When a pair made of the O vacancy and Sr replacing Hf in monoclinic hafnium dioxide (on the O site with 3 Hf neighbours at a mean 2.08 Å, net spin 1 μB at charge -1 and 0 μB at charge -2) is calculated with r²SCAN (remark: such values missed their lab check), the Franck–Condon shift d_FC in charge state -1, from the geometry of charge state -2 is 0.93 eV, the Huang–Rhys factor S for relaxation in charge state -1 from the geometry of charge state -2 is 28, the effective vibrational energy ħΩ of the charge -1 state along the -1/-2 configuration coordinate is 27 meV, the Franck–Condon shift d_FC in charge state -2, from the geometry of charge state -1 is 0.83 eV, the Huang–Rhys factor S for relaxation in charge state -2 from the geometry of charge state -1 is 25 and the effective vibrational energy ħΩ of the charge -2 state along the -1/-2 configuration coordinate is 25 meV.
We ran r²SCAN+rVV10 on Si(111), with one H on each top Si atom, after adsorbing 2.6 HCl per nm² (1.15 nm² cell) (remark: a rebuilt layer, which a real surface needn't reach; from a provisional projection) and found that its mean Si–Si back-bond ICOHP before modification (intact bonds, lifted surface Si bonded to 3 added Cl) is -5.55 eV and its average ICOHP per intact back bond to Si on the modified surface (raised surface Si coordinated by 3 added Cl) is -5.63 eV.